Computed values

PBEsol gives MnHgSSe [P3m1] a magnetic moment per atom of 1.2 μ_B/atom.

PBEsol predicts that iron nickel oxide (FeNiO₂) [C2/m, No. 12] (-2.25% uniaxial strain along [010], other dimensions held) has a magnetic moment per atom of 0.0 μ_B/atom.